Simulation summary

Calculations on MoPtS3Se (Pm) with r2SCAN+rVV10 (remark: doubtful: it includes the strain energy of another functional's geometry) yield an energy of formation of -0.48 eV/atom.